First-principles data

the reaction Ru(chd)(CO)3* → Ru(chd)(CO)2* + CO* on Al-terminated RuAl(100) precovered with 6.2 CH3 per nm² (1.61 nm² cell, chd: 1,3-cyclohexadiene) was studied in rev-vdW-DF2, where its d(Ru–C) at the transition state for the bond being cleaved equals 2.89 Å, its TS imaginary mode frequency with a frozen slab (absolute value) equals 119 cm⁻¹, its Q_ads^TS (Bader, net) equals -3.14 e and its ΔZPE‡ (forward) equals -0.06 eV. Within rev-vdW-DF2, the reaction Ru(acac)2(CO)2* → Ru(acac)2(CO)* + CO* on Ru(0001) precovered with 3.8 NH per nm² (1.59 nm² cell, acac: acetylacetonate) is found to have a d(Ru–C) at the transition state for the bond being cleaved of 2.69 Å, a TS imaginary mode frequency with a frozen slab (absolute value) of 68 cm⁻¹, a Q_ads^TS (Bader, net) of -1.22 e and a ΔZPE‡ (forward) of 0.01 eV.